Simulation summary

At the r2SCAN+rVV10 level, a surface N atom (bonded to 3 Si; 3.6 Å below the adsorbate-free surface's top heavy atom) beside reacted MeSO3H (split into CH3O3S (on Si) and H (on N)) on amorphous Si3N4 with 4.3 NH2 and 4.3 NH per nm² (coverage 0.86 per nm²) (remark: one small patch, and a learned potential made the glass; the surface is metastable, as it has a lower form; other products may be lower) shows a distance from N to its nearest bonded Si neighbour of 1.74 Å and a longest N–Si bond length of 1.81 Å.